Calculated properties

Au [Fm-3m, #225], freestanding 3.1 nm thick membrane with (111) surface orientation, made, 13 ML thick; RPBE on rescaled r²SCAN geometries; Fermi-level DOS per atom 0.303 states/(eV atom)
Pt [Fm-3m, #225], freestanding nanowire (growth direction [110], diameter 0.74 nm), 8 atoms per period; r²SCAN on rescaled PBEsol geometries (remark: functionals differ widely on its moments; another spin state competes); Fermi-level DOS per atom 1.55 states/(eV atom)
a-YAl, liquid-quenched; r²SCAN on PBEsol geometries (remark: even the perfect host changes shape in PBEsol, so it may not keep this structure; a learned potential made the glass); g(E_F) 0.74 states/(eV atom); energy above the Cmcm crystal 0.149 eV/atom
Co [P63/mmc], free-standing 0.43 nm diameter [10-10] nanowire, 6 atoms per repeat; RPBE on rescaled PBEsol geometries (remark: a lower magnetic state may have been missed); Fermi-level DOS per atom 1.21 states/(eV atom)
MoSi2 [I4/mmm, #139], freestanding 1.78 nm thick membrane with (101) surface orientation, made, 18-atomic-layer slab, Si-terminated on both sides, unrelaxed spacing of 0.99 Å to the subsurface Mo layer; RPBE on rescaled r²SCAN geometries; Fermi-level DOS per atom 0.324 states/(eV atom)
Ta [Im-3m, #229], freestanding nanowire (growth direction [111], diameter 1.24 nm), 19 atoms per period; RPBE on rescaled r²SCAN geometries (remark: functionals differ widely on its moments); Fermi-level DOS per atom 1.45 states/(eV atom)
Rh [Fm-3m], free-standing 0.95 nm thick (100) film, 5 atomic layers; PBEsol + non-self-consistent spin-orbit coupling on rescaled r²SCAN geometries; Fermi-level DOS per atom 1.40 states/(eV atom)
MoP [P-6m2, #187], freestanding 0.8 nm thick membrane with (0001) surface orientation, made, 5 atomic layers, Mo-terminated on both sides, ordered O adlayer of 5.5 atoms/nm² on the top surface; DFT-r2SCAN; Fermi-level DOS normalized per conductor atom 0.976 states/(eV atom)
TaSi2 [P6222, #180], randomly located oxygen interstitial defects (O_i), defect-to-lattice-site ratio 12.2:100; LDA on PBEsol geometries (remark: the interstitials may not be on their most stable site); Fermi-level DOS per atom 0.31 states/(eV atom)
Ir [Fm-3m, #225], freestanding 0.77 nm thick membrane with (100) surface orientation, made, 4 ML thick; PBEsol on rescaled r²SCAN geometries; Fermi-level DOS per atom 1.49 states/(eV atom)
IrAl [Pm-3m], free-standing 1.48 nm thick (110) film, 7 atomic layers; PBEsol + non-self-consistent spin-orbit coupling on rescaled r²SCAN geometries; Fermi-level DOS per atom 0.267 states/(eV atom)
NbAs [I41md, #109], freestanding 0.59 nm thick membrane with (001) surface orientation, made, asymmetric slab of 4 atomic layers, ordered F adlayer (8.3 atoms/nm²) on the Nb-terminated top surface; PBEsol on rescaled r²SCAN geometries (remark: functionals differ widely on its moments); Fermi-level DOS normalized per conductor atom 0.700 states/(eV atom)
AlRu [Pm-3m, #221], freestanding 0.78 nm thick membrane with (111) surface orientation, made, 9 atomic layers, Al-terminated on both sides, ordered F adlayer of 6.5 atoms/nm² on the top surface; DFT-r2SCAN; Fermi-level DOS normalized per conductor atom 0.538 states/(eV atom)
RuSi [Pm-3m, #221], freestanding 1.77 nm thick membrane with (111) surface orientation, made, 21-atomic-layer slab with two Si-terminated surfaces; PBEsol + non-self-consistent spin-orbit coupling on rescaled r²SCAN geometries; Fermi-level DOS per atom 0.172 states/(eV atom)
Ta2N [P-3m1, #164], copper atoms randomly occupying tantalum lattice sites, 3.0 defects per 100 lattice sites, i.e. 5% of the Ta sublattice; r²SCAN on PBEsol geometries; Fermi-level DOS per atom 0.38 states/(eV atom)
ZrN [Fm-3m, #225], chlorine atoms randomly occupying nitrogen lattice sites, 12.0 defects per 100 lattice sites, i.e. 24% of the N sublattice; r²SCAN on PBEsol geometries; Fermi-level DOS per atom 0.37 states/(eV atom)
Mo [Im-3m, #229], freestanding 2.9 nm thick membrane with (110) surface orientation, made, 13 atomic planes, ordered array of 7.1 H adatoms per nm² on the upper surface; PBEsol on rescaled r²SCAN geometries; Fermi-level DOS normalized per conductor atom 0.683 states/(eV atom)
TiN [Fm-3m, #225], freestanding 0.64 nm thick membrane with (100) surface orientation, made, 3 ML thick; PBEsol on rescaled r²SCAN geometries; Fermi-level DOS per atom 0.378 states/(eV atom)
TaC [Fm-3m], randomly placed Si atoms on Ta sites, 12.0 per 100 lattice sites, or 24% of the Ta sites; DFT-PBEsol; Fermi-level DOS per atom 0.27 states/(eV atom)
AlCu3 [Pmmn, #59], randomly distributed Cu vacancies, 6.2 defects per 100 lattice sites, i.e. 8% of the Cu sublattice; r²SCAN on PBEsol geometries (remark: a cell changed shape, which a film might not allow); Fermi-level DOS per atom 0.26 states/(eV atom)
AlCo [Pm-3m, #221], freestanding 1.22 nm thick membrane with (111) surface orientation, made, 15-atomic-layer slab with two Al-terminated surfaces; DFT-PBEsol; Fermi-level DOS per atom 0.416 states/(eV atom)
Ru2Si [Pnma, #62], randomly distributed Ru vacancies, 6.2 defects per 100 lattice sites, i.e. 9% of the Ru sublattice; r²SCAN on PBEsol geometries; Fermi-level DOS per atom 0.75 states/(eV atom)
Ru [P63/mmc], randomly placed Al atoms on Ru sites, 6.2 per 100 lattice sites; DFT-PBEsol; Fermi-level DOS per atom 0.81 states/(eV atom)
amorphous Al4Ca, melt-quenched; LDA on PBEsol geometries (remark: a learned potential made the glass); g(E_F) 0.44 states/(eV atom); energy above the I4/mmm crystal 0.094 eV/atom